First-principles data

Compound, Case, Method, Remark, "Gibbs energy of the second intermediate relative to the separated reactants (with the bond broken and a new group other than water on the metal, 25 °C) [kJ/mol]", "Gibbs energy of the third transition state relative to the separated reactants (H transfer, 25 °C) [kJ/mol]"
Al–Sb bond cleavage in Al(OH)2(H2O)-SbH2 (a cluster model of AlSb) by HF in aqueous solution, "3 further explicit waters, etchant at 1 mol/L, a path on which the metal first binds the new group", PBE0-D3(BJ)/SMD//B3LYP-D4, this method missed its lab check; includes the metal's uptake of water; the metal may hold too few waters, -41.5, -34.8